1. Cs2SnGe3O9 [P6_3/m]: r2SCAN number of electrons in occupied 4s states per Ge atom 0.5, centre of gravity of the occupied Ge 4s states with respect to the top of the valence band -7.22 eV, number of electrons in occupied 4p states per Ge atom 1.0, centre of gravity of the occupied Ge 4p states with respect to the top of the valence band -3.91 eV, number of electrons in occupied 2p states per O atom 5.1, centre of gravity of the occupied O 2p states with respect to the top of the valence band -2.00 eV
2. Ca2LaZn4Si4 [Immm]: r2SCAN average net Bader charge per Ca atom 1.40 e, average net Bader charge per La atom 1.44 e, average net Bader charge per Zn atom -0.17 e, average net Bader charge per Si atom -0.89 e
3. Tl(NO3)2 [P1]: r2SCAN shifted to the HSE06 gap long-wavelength refractive index 1.73, high-frequency dielectric constant 3.01, 589 nm refractive index 1.77, long-wavelength birefringence 0.068, 589 nm birefringence 0.071, Abbe no. 27
4. La3PdGa5O14 [P321]: r2SCAN shear modulus μ 45.9 GPa, Young's modulus of elasticity 124 GPa, Poisson's ratio 0.35, D_calc 6.01 g cm⁻³, B 141 GPa, elastic anisotropy index Aᵁ 0.48
5. RbYbCoO3 [Cmcm]: HSE06 theoretical E_gap 3.58 eV
6. KCrSnO4 [Pm]: HSE06 largest magnitude of the magnetisation integrated over one Cr-centred atomic sphere 2.50 μB
7. Fr2CaBr2Cl2 [I4/mmm]: r2SCAN+rVV10 me* 0.36 m_e
8. Ba2RhP [Amm2]: r2SCAN+rVV10 interband ε2 at 3 eV 9.5, interband ε2 at 5 eV 7.5